- La2MgRh4Sb3 (space group P-4m2): r2SCAN formation enthalpy -0.92 eV per atom
- Hf3Rh4Zn (space group R-3m): r2SCAN average Bader volume of Hf 12.6 Å³, average Bader volume of Rh 19.9 Å³, average Bader volume of Zn 13.1 Å³
- Ag3Sc3TiTe8 (space group R-3m): r2SCAN+rVV10 DOS at the Fermi level 0.061 per eV per atom
- CdIn4As4Se (space group R3m): GW (G0W0 from HSE06) calculated minimum direct band gap 0.51 eV, Z(VBM) 0.74, CBM quasiparticle weight Z 0.76, calculated E_gap with SO coupling 0.41 eV, calculated min. direct gap (incl. SOC) 0.41 eV
- Mg2IrSi2 (space group P4/mbm): r2SCAN C_abs/V of a small sphere in water (400–700 nm) 12 μm²/μm³, C_abs/V of a small sphere in water (700–1350 nm) 6.3 μm²/μm³
- BaEuGa4O8 (space group Imm2): r2SCAN average net Bader charge per Ba atom 1.65 e, average net Bader charge per Eu atom 1.71 e, average net Bader charge per Ga atom 1.89 e, average net Bader charge per O atom -1.36 e
- Y2IrPtGa4 (space group Amm2): r2SCAN (remark: metallic, and in good metals electrons carry most of the heat) bulk-to-shear modulus ratio 2.26, speed of longitudinal sound waves 4.31 km s⁻¹, speed of sound (transverse waves) 2.27 km s⁻¹, Debye velocity 2.54 km s⁻¹, θ_Debye 287 K, lower limit of lattice thermal conductivity 0.71 W/(m K)
- Y2AgGa9 (space group P4/mmm): r2SCAN real relative permittivity (n² − k²) at 633 nm -18, ε2 at 633 nm 39